Simulation summary

S-for-O substituted monoclinic HfO2(-111) at 5.3 atoms/nm², from an initially bare slab, recoil ejection of HfS from the surface, HfS (bridging ligands included) kicked normal to and out of the surface, 3 Hf-O, 2 Hf-S and 1 S-Hf bonds to the surface, Hf lying 1.44 Å below the top atom, 1.31 nm² lateral cell, 0 K
functional: r2SCAN meta-GGA
remark: not checked against measurements
frozen-fragment dissociation energy for loss of neutral HfS: 14.94 eV

clean Si(100)-p(2×2) buckled-dimer surface after addition of 1.7 HBr per nm², recoil ejection of SiBr from the surface, SiBr group with 3 Si–Si bonds to the solid and its Si at 2.08 Å below the outermost atom, launched as a whole along the outward normal, 1.18 nm² surface cell, T = 0 K
functional: PBEsol on r²SCAN geometries
remark: the same calculation in r2SCAN missed its lab check on differences between elements' cohesive energies
frozen-fragment dissociation energy for loss of neutral SiBr: 6.34 eV